Calculated properties

[PBE+D3(BJ)] wurtzite AlN (P63mc), (10-10) surface, 16.2 Å film: computed band gap = 2.8 eV [measured: bulk AlN (2H, P63mc): band gap 6.2 eV (300 K)]
[DFT (PBE)] Ta4Si3C (Pm-3m, cubic): volume = 16 Å³ per atom
[DFT (PBEsol)] yttrium indium vanadium oxide (YInV2O8) (I-4, tetragonal) (remark: doubtful): mean electron effective mass = 2.05 electron masses
[DFT (PBEsol)] orthorhombic chromium monoboride(001) slab, 8.7 Å thick film (remark: doubtful): density of states within about 0.2 eV of the Fermi level = 0.969 states/eV per atom
[PBE+D3(BJ)] gold(I) bromide (P4_2/ncm, tetragonal), isolated sheet, 2 layers thick: computed smallest direct gap = 1.698 eV
[PET-OMat-S+D3(BJ) (machine-learned potential)] BiSbTe3 (C2/m, monoclinic): volume = 33 Å³ per atom
[rSCAN] BiSb (R3m), (11-20) surface, 11.2 Å film (remark: doubtful: it includes the strain energy of another functional's geometry): surface energy = 0.4 J/m²
[PBE+D3(BJ)] Ag4BrClI2 (I4mm, tetragonal): formation energy = -0.4 eV per atom
[HSE06@PBE] Ga4AlPAs4(100) slab (Imm2, orthorhombic), 8.0 Å thick film (remark: doubtful: the k-points may have missed a band edge, or a crossing of bands): electron affinity = 3.8 eV
[DFT (r2SCAN)] HfSi4C5(100) slab (I-4, tetragonal), 14.1 Å thick film: electron affinity = 5.1 eV
[PET-OMat-S (machine-learned potential)] TiNbGe4 (F222), (110) surface, 4.3 Å film: surface energy = 1.3 J/m²
[DFT (LDA)] 2H-lead iodide (P-3m1, trigonal), isolated sheet, 3 layers thick: mean electron effective mass = 0.23 electron masses
[DFT (PBEsol)] calcium zirconate (P3m1, trigonal) (remark: doubtful): hole mass (harmonic mean over directions) = 2.373 m_e
[DFT (r2SCAN)] ordered Hf0.25Ti0.75Si2 (C2, monoclinic), As_Si (next to 2 Si and 4 Ti), substituted fraction x = 1/24: density of states within about 0.4 eV of the Fermi level = 0.303 states/eV per atom
[PBE+D3] gallium aluminum oxide (GaAlO3) (R-3, rhombohedral): volume = 9 Å³ per atom
[PBE+D3(BJ)] Bi2Sb2Se3Te3 (Cm, monoclinic), V_Sb^× (site 2 of 2), supercell size: 30 atoms, reference: pure elements: formation energy = 2.3 eV
[PET-MAD-S 1.6 (machine-learned potential)] ordered Mg0.25Zn0.75O (Cm, monoclinic): volume = 12 Å³ per atom
[HSE06@PBE] ordered GaP0.5As0.5(001) slab (C2/m, monoclinic), 6.7 Å thick film: electron affinity = 4.2 eV
[DFT (LDA)] wurtzite InSb (P63mc), (10-10) surface, 8.0 Å film: electron affinity = 4.1 eV [measured: InSb (F-43m): electron affinity 4.6 eV]
[RPBE] titanium niobium silicide (TiNbSi4) (Amm2, orthorhombic), (010) slab, 5.3 Å thick film: computed band gap = 0.0 eV
[DFT (LDA)] SnSi5C6 (P3m1, trigonal), B_C (site 6 of 6), substituted fraction x = 1/24 (remark: doubtful): net spin moment of the cell = 0.245 μB, largest spin moment on one atom = 0.038 μB
[DFT (LDA)] CZTS (I-4, tetragonal), H_i^×, supercell size: 32 atoms, reference: pure elements: formation energy = 1.1 eV
[PBE+D3(BJ)] MoReS2Se2 (Cm): density of states within about 0.2 eV of the Fermi level = 0.430 states/eV per atom
[DFT (PBEsol)] ordered Sc0.5In0.5N, (110)-oriented film, film thickness ~9 Å, {100}-oriented with respect to the parent cubic axes: lattice constant a = 4.553 Å, lattice constant b = 4.607 Å, mean distance to the nearest neighbour = 2.212 Å, height between the outermost atoms = 6.918 Å
[DFT (PBEsol)] HAlO2, sheet: ionization potential = 5.7 eV
[DFT (PBEsol)] ordered Zr0.5Ti0.5N(10-10) slab (R-3m, rhombohedral), 3.6 Å thick film: density of states within about 0.2 eV of the Fermi level = 0.666 states/eV per atom
[r2SCAN+D3(BJ)] ZnGeCl6 (C2, monoclinic): formation energy = -1.1 eV per atom
[hybrid DFT (HSE06)] HfTi3O8 (C222), V substituting for Ti (site 1 of 2), 1 in 9 (remark: doubtful): computed widest gap near the Fermi level = 2.765 eV
[DFT (r2SCAN)] ordered W0.5Mo0.5Te2 (P-3m1, trigonal), As_Te (site 3 of 4), substituted fraction x = 1/24 (remark: doubtful: it includes the strain energy of another functional's geometry): substitution energy = 0.7 eV
[hybrid DFT (HSE06)] ordered Sn0.5Ge0.5Te(010) slab (Cm, monoclinic), 6.5 Å thick film: computed band gap = 0.6 eV
[DFT (PBE)] HfTiGe2Si2(100) slab (C2, monoclinic), 8.7 Å thick film: work function = 4.1 eV
[DFT (PBE)] niobium carbide (P6_3/mmc, hexagonal) (remark: doubtful): density of states within about 0.4 eV of the Fermi level = 0.432 states/eV per atom